Computed values

Calculations on a C atom (in C3H9Si; bonded to 3 H and Si; C-Si 1.88 Å) of reacted SiHMe3 (split into C3H9Si (on Hf and O) and H (on Hf)) on bare monoclinic HfO2(001) (coverage 0.95 per nm²) with r²SCAN ΔSCF on r²SCAN+rVV10 geometries (remark: not checked against measurements; the surface is metastable, as it has a lower form; other products may be lower) yield a core-level C 1s binding-energy shift (relative to C bonded to 3 H and Si in gaseous SiHMe3) of 0.02 eV, an initial-state part of the C 1s shift (relative to C bonded to 3 H and Si in gaseous SiHMe3) of 1.48 eV and a final-state (screening) part of the C 1s shift (relative to C bonded to 3 H and Si in gaseous SiHMe3) of -1.46 eV. Calculations on a C atom (in a molecule with no bond to the surface; bonded to 3 H and C; C-C 1.52 Å) of intact adsorbed Zr(NEtMe)4 on (101)-oriented α-cristobalite SiO2 with a single-silanol surface concentration of 4.9 × 10¹⁴ cm⁻² (coverage 0.61 per nm²) with PBEsol ΔSCF on r²SCAN+rVV10 geometries (remark: not checked against measurements; at best metastable, as a reacted form is lower) yield a ΔBE(C 1s) relative to the C bonded to 3 H and C in gaseous tetrakis(ethylmethylamino)zirconium of 0.34 eV.